DFT results

Formula & Symmetry & System & experimental value & Method & Result \\
\hline
wurtzite CdSe & P63mc & +2% uniaxial strain along [1-100] & unstrained CdSe (wurtzite, P63mc): band gap = 1.73 eV (at Γ) & LDA+SOC & calculated band-gap energy 0.2 eV \\
orthorhombic Ca2SiS4 & Ama2, no. 40 & - & - & DFT (r2SCAN) & direction-averaged optical dielectric constant 4.666; static refractive index n(0) averaged over directions 2.160 \\
TaW5Rh2 & P-4m2 & - & - & DFT (PBEsol) & lowest optical-branch frequency at the BZ center (negative for an imaginary mode) 70.29 1/cm \\
monoclinic SrCuIn & C2/m, no. 12 & on the lattice of SrAgIn & - & AM05 & electronic density of states near the Fermi level (within about 0.2 eV) 0.571 states/eV per atom \\
rhombohedral ordered In0.8Al0.2N & R3m, no. 160 & - & - & r2SCANh & calculated band-gap energy 0.9 eV \\
Cu3VS3Se & R3m & - & - & hybrid DFT (HSE06) & atomic volume 21 Å3/atom \\
InGaPSb & Cm & - & - & DFT (r2SCAN) & crystal density 5.161 g/cm^3; mean nearest-neighbour (NN) spacing 2.506 Å; unit-cell parameter a 14.14 Å; unit-cell edge length b 4.236 Å; unit-cell parameter c 7.357 Å; β (conventional cell) 99.95 deg \\
tetragonal CaLa2Cu & P4/mmm, no. 123 & - & - & DFT (r2SCAN) & atomic volume 33 Å3/atom \\